Simulation summary

α-quartz SiO$_{2}$(0001), bare and siloxane-reconstructed, band of the antisymmetric Si-O stretch of O bonded to two Si (one mode per cell) at the reacting site after the step SiMe3(NMe2) → SiMe3* + NMe2*, computational cell 1.4 nm² in area by rev-vdW-DF2 (remark: the product may have lower forms) => mean length of the bonds involved in the stretch 1.620 Å